DFT results

Crystal; Space group; System; Functional; Remark; Result
Ga2O3 with an amorphous structure; -; "Ga atom (bonded to 5 O; to 6 O without the defect; 3.34 Å from the defect) at interstitial H (charge +1; as a hydroxyl; nearest metals Ga at 2.4 Å, Ga at 2.5 Å, Ga at 2.8 Å, Ga at 3.3 Å and Ga at 3.3 Å)"; r2SCAN; "such values missed their lab check; a learned potential made the glass; includes a lasting rearrangement of the glass"; "quadrupole coupling C_Q of ⁷¹Ga 20.4 MHz; field-gradient asymmetry η 0.70"
non-crystalline In-Zn oxide of metal composition In:Zn = 2:1; -; "In atom (bonded to 6 O; 3.39 Å from the defect) at interstitial H (charge -1; as H on metal; nearest metals Zn at 1.7 Å, In at 1.8 Å, Zn at 3.0 Å, In at 3.2 Å and In at 3.3 Å)"; r2SCAN; "such values missed their lab check, which had only other elements; a learned potential made the glass; usually not the lowest form at this charge"; "quadrupole coupling C_Q of ¹¹⁵In 276 MHz; field-gradient asymmetry η 0.56"
bare W(110) versus amorphous Si3N4 with 4.3 NH2 and 4.3 NH per nm²; -; "initial uptake of MoCl5 after the inhibitor hexafluoroacetylacetone (enol) (100 Pa; a layer with a one-molecule gap in each cell wherever it stays), precursor at 10 Pa"; transition-state theory on optB88-vdW//r2SCAN+rVV10 (no better than guessing on published processes); "r2SCAN+rVV10 missed its lab check on sticking probabilities; first steps on ideal surfaces, not a film's selectivity; one patch of a glass that a learned potential made; the slab has a lower form; this approach missed its lab check on selectivity; uptake on Si3N4 is rough; uptake on W(110) may be too high"; "log10 of the uptake rate on W(110) over that on Si3N4 (250 °C) 2.6; log10 of the uptake rate on W(110) over that on Si3N4 (400 °C) 3.1; log10 of the uptake rate on W(110) over that on Si3N4 (550 °C) 3.4"
the aqueous cleavage of the Si-Ge bond of Si(GeH3)(OH)2-GeH3 (a cluster model of SiGe) by water (helped by HF); -; 3 further explicit waters, etchant at 1 mol/L, an alternative to the lowest path found, associative path; PBE0-D3(BJ)/SMD//B3LYP-D4; "this method missed its lab check; ωB97M-V's barriers for Ge and SiGe are far above those from measured etch rates"; Gibbs energy barrier at 25 °C (largest rise from the reactants or any minimum reached first) 88.7 kJ/mol
interstitial C at the (8 -9 1 12)/(3 2 -5 -18) asymmetric grain boundary (64°) of hcp Ru; -; 106 sites prescreened with a machine-learned potential, this one at rank 44 from the most stable, 0.8 solute atoms per square nanometre; r2SCAN + Landauer transport; this method missed its lab check on pure metals' clean boundaries; "specific resistance added to the clean boundary's 0.035 fΩ m²; specific resistance 0.727 fΩ m²; mean electron reflection probability (incident from the (8 -9 1 12) grain) 54.8 %; mean electron reflection probability (incident from the (3 2 -5 -18) grain) 56.6 %; Landauer conductance per area 0.7656 ×10¹⁵ S/m²"
beta-silicon carbide; -; carbon on the silicon site, 3C polytype, charge 0, Td symmetry, local vibrational mode: the 2nd highest of 2, 3-fold degenerate, in a phonon gap; HSE06 at r2SCAN's lattice; its lab check passed, but had no case like this; harmonic wavenumber 721 cm-1
clean Cu(111); -; "S atom (in CH3S; bonded to C, and to 2 Cu of the surface; one of 2 alike) of reacted Me2S2 (split into 2 × CH3S (on Cu)), adsorption density 1.14 nm⁻²"; RPBE ΔSCF on r2SCAN+rVV10 geometries; "its lab check passed, but had no case like this; other products may be lower"; core-level S 2p3/2 binding energy (from the Fermi level, calibrated to one measured line) 161.82 eV
amorphous In-Ga-Zn oxide (In:Ga:Zn = 1:3:6); -; O atom (neighbours Ga at 1.88 Å (which has 4 O), Zn at 1.93 Å (4 O), Zn at 1.96 Å (4 O)), defect-free, quenched sample 3, 1 eV broadening, energy scale calibrated to ZnO's measured peak; r2SCAN with a full core hole; "such values missed their lab check; a learned potential made the glass"; "onset of the O K-edge absorption (where the cross-section reaches 0.25 Mb) 532.42 eV; centroid of the O K-edge absorption (over 528 to 548 eV) 538.28 eV; peak energy of the O K-edge absorption (the only peak) 535.3 eV"
zinc-blende GeSi; -; germanium-site lead; DD-RSH-CAM; -; only stable charge 0.00 e
Al-doped HfO2/SiO2 on Si(001); -; "Si dangling bond (backed by three Si) (charge +1; 1.0 Å into the Si from the Si/SiO2 interface at the channel's upper face; nearest its centre are Si at 0.0 Å, Si at 2.3 Å and Si at 2.3 Å) in a stack"; PBEsol on HSE06 geometries; "atoms' shifts narrowly missed their lab check; one small model of the interface"; "initial-state O 1s binding-energy shift caused by the defect (one atom 3.3 Å from the defect's centre) 0.31 eV; initial-state Si 2p binding-energy shift caused by the defect (mean over 2 atoms 3.6 Å from the defect's centre) 0.29 eV; initial-state Si 2p binding-energy shift caused by the defect (one atom 3.7 Å from the defect's centre) 0.29 eV; initial-state Si 2p binding-energy shift caused by the defect (one atom 3.9 Å from the defect's centre) 0.26 eV; initial-state Si 2p binding-energy shift caused by the defect (mean over 2 atoms 4.0 Å from the defect's centre, the lower in value of 2 sorts there) 0.26 eV; initial-state Si 2p binding-energy shift caused by the defect (one atom 4.0 Å from the defect's centre, the higher in value of 2 sorts there) 0.36 eV"
HfO2 with the monoclinic P21/c structure and 12.5% cationic substitution by Ce; -; in-plane lattice fixed to the polar phase's (001) plane at +2% biaxial strain, most stable orientation of this phase, one Hf28Ce4O64 special quasirandom structure; r2SCAN; not checked against measurements; "mean static permittivity (at fixed strain) 19.7; static permittivity normal to the film (at fixed strain, with its long axis in the film's plane and its twofold axis in the film's plane) 22.2; mean optical permittivity 4.79; lowest principal static permittivity (at fixed strain) 17.0; middle principal static permittivity (at fixed strain) 19.9; highest principal static permittivity (at fixed strain) 22.3"
non-crystalline In-Ga oxide of metal composition In:Ga = 1:1; -; "O atom (bonded to 1 In and 2 Ga; to 2 In and 2 Ga without the defect; 2.56 Å from the defect) at interstitial H (charge -1; as H on metal; nearest metals Ga at 1.7 Å, In at 2.0 Å, In at 2.7 Å, Ga at 3.0 Å and In at 3.6 Å)"; HSE06 on r2SCAN geometries; "such values missed their lab check; a learned potential made the glass; usually not the lowest form at this charge"; quadrupole coupling C_Q of ¹⁷O 5.61 MHz
tetragonal (P42/nmc) Hf0.5Zr0.5O2 with Ba on 6.25% of the cation sites and compensating vacancies on 3.12% of the O sites; -; clamped to the polar phase's (001) plane at -2% biaxial strain, in its own lowest orientation, one quasi-random Hf15Zr15Ba2O62 cell; HSE06 on r2SCAN+rVV10 geometries; "not checked against measurements; the tetragonal cell is distorted, and is tetragonal only on average"; calculated band gap (counting any defect levels) 5.49 eV
hexagonal cobalt (Co); P63/mmc; freestanding 2.97 nm (0001) film, thickness of 15 atomic planes; RPBE on rescaled PBEsol geometries; not checked against measurements; "excess energy over the bulk crystal (0 K) 0.085 eV/atom; excess energy per nominal surface area (0 K) 1.87 J/m²"
clean GaAs(001)-β2(2×4); -; "reaction AsH2C(CH3)3(g) → AsHC(CH3)3* + H* (dissociative adsorption; AsHC(CH3)3 goes to the Ga atom and H to the As atom) at a threefold atom at the trench's edge and the dimer atom that it bears (bare Ga and bare As), 2.55 nm² cell"; r2SCAN+rVV10; -; "zero-point correction to the activation barrier (from the adsorbed state) -0.10 eV; zero-point correction to the transition-state energy (relative to the separated reactants) -0.08 eV; zero-point correction to the adsorption energy before reaction 0.02 eV; zero-point correction to the reaction energy (from the separated reactants to the product) 0.00 eV"
Cu2O(100) with a bridging OH density of 5.6 nm⁻², as a model of the native oxide on Cu; -; "reaction O-H* + Ru(tmm)(CO)3 → O-Ru(CO)3(tmm·H)* (Ru(tmm)(CO)3 = tricarbonyl(trimethylenemethane)ruthenium) at a full inhibitor layer of ethanol (bound by EtOH + OH* → C2H5O* + H2O; 5.6 per nm²), less one molecule per cell,, 1.43 nm² of surface per supercell"; r2SCAN+rVV10; -; "Bader charge of the reacting O atom at the transition state -1.11 e; Bader charge of the reacting H atom at the transition state 0.45 e; Bader charge of the reacting Ru atom at the transition state 1.02 e; Bader charge of the reacting C atom at the transition state -0.18 e"
a-InGaZnO4 model prepared by cooling at 3 K/ps; -; "O atom (bonded to 1 In and 3 Zn; 2.95 Å from the defect) at an O vacancy holding two H (charge +2; as one H on metal and a hydroxyl; the missing O was bonded to 1 In, 1 Ga and 1 Zn; nearest metals In at 2.0 Å, Ga at 2.0 Å, Zn at 2.5 Å, Zn at 2.9 Å and Ga at 2.9 Å)"; HSE06 on r2SCAN geometries; "such values missed their lab check; a learned potential made the glass"; quadrupole coupling C_Q of ¹⁷O -3.11 MHz
hydroxylated alpha-phase Al2O3 (0001) with 15.3 × 10¹⁴ bridging OH groups per cm²; -; "surface O atom (bonded to 2 Al, and to Zr of the adsorbate; accepting an H bond from O; level with the adsorbate-free surface's top heavy atom) beside the adsorbed product of the step O-H* + Zr(NMe2)4 → O-Zr(NMe2)3* + HNMe2, adsorption density 0.73 nm⁻²"; r2SCAN+rVV10; the product may have lower forms; "shortest bond length O-Al 1.80 Å; longest bond length O-Al 1.90 Å; bond length O-Zr (to the adsorbate) 2.07 Å; hydrogen-bond length from H to its acceptor (accepted from O) 2.19 Å"
shorted FeCAP made of (001)-oriented Pca21 Hf0.5Zr0.5O2 and (111)-oriented, titanium-terminated TiN electrodes; -; 8 cation planes thick, ordered alloy, rock-salt TiN strained to fit the film, abrupt single-domain model, polarization counted from cubic fluorite, with 1 O added for each outermost cation at its top interface, at the top electrode; r2SCAN+rVV10; "this method missed its lab check; a band edge is near the Fermi level in r2SCAN+rVV10, so carriers may spill into the film; includes any change in the interface's bonding"; "change in the electron barrier on polarization switching (pointing away from the electrode minus toward it) 1.19 eV; change in the electron barrier on polarization switching (pointing away from the electrode minus toward it, scaled to a thick film) 1.47 eV; effective screening length 0.119 Å"
CH4 adsorbed on bare monoclinic HfO2(-111); -; coverage 0.76 per nm², intact; r2SCAN+rVV10; -; "shortest bond from adsorbate H to surface Hf 2.59 Å; largest change in C-H bond length on adsorption 0.008 Å"
Si2N2O; Cmc21; vacancy of N next to interstitial H, charge +1, spin 1/2, about C1 symmetry, nucleus: N with 3 Si at 1.69 to 1.74 Å, 1.69 Å from the atom with the most spin; r2SCAN on HSE06 geometries; "this charge is never the stable one; in a test radical the isotropic part was over 25% off the all-electron value"; "isotropic ¹⁴N hyperfine coupling a 17.7 MHz; axial ¹⁴N hyperfine coupling b (A∥ = a + 2b) 4.75 MHz"
bare W(110); -; inhibitor layer of hexamethyldisilazane (bound by SiMe3(NHSiMe3) → Si2C6H18N* + ½ H2), 1.48 nm² cell; optB88-vdW//r2SCAN+rVV10; "r2SCAN+rVV10 missed its lab check on layers' densities and losses; a molecule has in effect broken; its electronic state is in doubt"; reaction energy per added molecule (from 2 to 2.7 per nm²) -0.25 eV
rupture of the silicon–oxygen bond of the low-k organosilicate model compound Si(CH3)(OH)2-OH by HF in an aqueous medium; -; 3 additional explicit H₂O, etchant at 1 mol L⁻¹, associative reaction path; ωB97M-V/SMD//B3LYP-D4; "this method missed its lab check; the change with temperature is unreliable"; "Gibbs energy barrier at 80 °C (largest rise from the reactants or any minimum reached first) 84.1 kJ/mol; log10 of the Eyring rate per bond in s⁻¹ (80 °C, 1 mol/L of etchant) 0.4"
tetragonal TiAlN2; I41/amd; Cu_i diffusion, ordered alloy; r2SCAN; not checked against measurements; "migration barrier (in all three dimensions) 1.01 eV; solution energy at the highest saddle (against bulk Cu) 8.90 eV"
cubic yttria; Ia-3; nitrogen-vacancy pair (N_O–V_O), charge -1, atom: Y with 1 N at 2.23 Å and 4 O at 2.28 to 2.37 Å, 2.2 Å from the defect; r2SCAN; leaves out electrons in basins with no nucleus; "Bader charge of Y (ground state) 2.00 e; change in the Bader charge of Y (from the perfect crystal) -0.21 e"
product complex of the gas-phase protolysis WH2Cp2 + HI → WH2CpI + CpH; -; singlet state; ωB97X-D3(BJ); -; "W-C distance (bond that the reaction breaks) 2.22 Å; W-C Mayer bond order (bond that the reaction breaks) 2.45; H-I distance (bond that the reaction breaks) 4.48 Å; H-I Mayer bond order (bond that the reaction breaks) 0.00; W-I distance (bond that the reaction forms) 2.79 Å; W-I Mayer bond order (bond that the reaction forms) 0.91"
gas-phase dissociative ionization e⁻ + SeMe(vinyl) → Se(vinyl) + CH3⁺ + 2 e⁻; -; -; B2GP-PLYP-D3(BJ)//ωB97X-D3(BJ); not checked against measurements; thermochemical threshold energy at 0 K 12.32 eV
NaTaO3 with the perovskite structure; -; (001) film at -3% biaxial strain, space group Pna21, pseudocubic axes a ≤ b; PBEsol; the same calculation in PBEsol on the r2SCAN+rVV10 structure missed its lab check; "optical permittivity along a 5.21; optical permittivity along b 5.21; optical permittivity along c 5.08"
a-SiO2 surface, OH coverage 4.1 nm⁻²; -; reaction O-H* + SiH2(NEt2)2 → O-SiH2(NEt2)* + HNEt2 (first ligand exchange), slab model with a 1.45 nm² lateral cell; ωB97M-V//r2SCAN+rVV10; "not checked against measurements; one patch of a glass that a learned potential made; the by-product is still bonded"; "reaction energy (from the separated reactants to the adsorbed products, before desorption) -1.18 eV; desorption energy of the gaseous product -0.03 eV"
silyl-transfer reaction Ga(CH3)3 + SiH4 → Ga(SiH3)(CH3)2 + CH4 in the gas phase; -; -; PBE0-D3(BJ)//ωB97X-D3(BJ); not checked against measurements; reaction enthalpy at 298 K -33.1 kJ/mol
gas-phase dissociation SiMe2⁻ → SiMe + CH3⁻; -; -; ωB97M-V//ωB97X-D3(BJ); not checked against measurements; dissociation energy at 0 K 3.49 eV
cubic germanium (Ge); Fd-3m; Ni interstitial at the (111) ISF, charge state 0; PBEsol on rescaled r2SCAN geometries (VASP); not checked against measurements; segregation energy (on the lowest site in the fault, negative if bound) -0.203 eV